Simulation summary

crystal & symmetry & system & functional & static dielectric constant \\
\hline
NaHF$_{2}$ & R$\bar{3}$m, No. 166 & -1.2% uniaxial strain along [0001] & PBEsol & 4.2 \\
PbSbAsO$_{6}$ & P312, No. 149 & +2% biaxial strain in the (0001) plane, other dimensions held & PBE & 23.3 \\